DFT results

| Formula | Symmetry | Case | Method | Remark | Result |
|---|---|---|---|---|---|
| MgSc2InN | P4/mmm | neutral magnesium antisite on the scandium site, 30-atom supercell, referenced to the pure elements | PET-OMat-S (machine-learned potential) | - | formation energy 1.36 eV |
| TiAuZnGa | Pmmm | neutral Ga-on-Au antisite, 32-atom cell | LDA | - | density of states within about 0.4 eV of the Fermi level 0.573 states/eV per atom |
| ordered Ge0.5Sn0.25Si0.25O2 | P-1 | - | r²SCAN | - | density 6.062 g/cm³; mean distance to the nearest neighbour 1.841 Å; lattice constant a 4.461 Å; lattice constant b 5.292 Å; lattice constant c 5.294 Å; mean distance from Si to its 6 nearest neighbours 1.815 Å |
| Y2Cu2Ga(100) surface | Immm | 8.2 Å slab | LDA | - | density of states within about 0.2 eV of the Fermi level 0.918 states/eV per atom |
| SiTe (silicon monotelluride) | P-3m1 | substitutional iodine on the tellurium site (site 3 of 3), site fraction 1/24 | r2SCAN+rVV10 | - | lattice constant a 3.865 Å; lattice constant c 23.93 Å; mean distance from the doped site to its 3 nearest neighbours 2.973 Å; change in volume per atom 0.212 % |
| La5Ga4Al | P4/mmm | - | r2SCAN+SOC | - | density of states within about 0.2 eV of the Fermi level 0.464 states/eV per atom |
| PtAuBi2 | R-3m | - | r2SCAN+rVV10 | doubtful: it includes the strain energy of another functional's geometry | formation energy -0.09 eV per atom |
| Sc5Co4Ga(101) surface | P4/mmm | 9.2 Å slab | PBEsol+DMFT | - | largest lasting moment of a d shell in the paramagnet 0.748 μB; largest instantaneous moment of a d shell 1.524 μB; mass enhancement of the quasiparticles 1.658 |
| In5AlAsSb5 | Cm | neutral vacancy on the antimony sublattice (site 3 of 5), 36-atom supercell, referenced to the pure elements | SG4 | doubtful: it includes the strain energy of another functional's geometry | formation energy 2.68 eV |
| Ca4SnP | P4/mmm | - | r2SCAN-L | - | density of states within about 0.4 eV of the Fermi level 0.380 states/eV per atom |
| ScCr6Ge6(10-11) surface | P6/mmm | 3.8 Å slab | HSE06 | doubtful: it includes the strain energy of another functional's geometry | surface energy 1.68 J/m² |
| Ca2ZrO4(010) surface | Pbam | 14.7 Å slab | WC | - | electron affinity 0.92 eV |
| Fe6CoPd5(001) surface | Immm | 11.2 Å slab | r²SCAN | - | magnetic moment 1.87 μB per atom |
| Pt3Ge2Si2(001) surface | C2/m | 14.9 Å slab | PBEsol | - | surface energy 1.31 J/m² |
| SrPd4In | F-43m | substitutional gold on the palladium site, site fraction 1/16 | r²SCAN | - | substitution energy -0.18 eV |
| ZnOsF6 | P3 | - | PBEsol | - | volume 13.0 Å³ per atom |
| ordered Sn0.25Ge0.5Si0.25Se1.75S0.25 | P1 | - | r²SCAN | - | shear modulus (Hill average) 12.65 GPa; Young's modulus (Hill average) 31.19 GPa; energy of mixing from SnGe2SiSe8 and SnGe2SiS8 in the P2 structure -2.183 meV/atom; Poisson's ratio (Hill average) 0.233; longitudinal speed of sound in a polycrystal 2.917 km/s; transverse speed of sound in a polycrystal 1.720 km/s |
| V7W2Mo2 | C2/m | - | r²SCAN | - | volume 14.1 Å³ per atom |
| La3Si2N3O4 | I-4m2 | neutral N interstitial, 60-atom cell | r²SCAN | - | largest shift of a host atom 0.753 Å |
| Y6Zn5Al | Cmmm | (010) surface, 7.5 Å film | optPBE-vdW | - | work function 3.75 eV |
| Au2Cu3Al2(001) surface | C2/m | 6.3 Å slab | HSE06 | doubtful: it includes the strain energy of another functional's geometry | surface energy 1.27 J/m² |
| Ba2GeBi2(010) surface | C2/m | 6.9 Å slab | HSE06 | - | ionization energy 3.25 eV |
| Al4Zr2C5 | R-3m | Mo substituting for Zr, 1 in 6 | optPBE-vdW | - | density of states within about 0.4 eV of the Fermi level 0.201 states/eV per atom |
| Y2FeAl5Ga | I4mm | - | LDA | - | density of states within about 0.4 eV of the Fermi level 0.549 states/eV per atom; magnetocrystalline anisotropy (positive for an easy axis) 0.000 meV/atom; magnetocrystalline anisotropy per volume (positive for an easy axis) 0.001 MJ/m³ |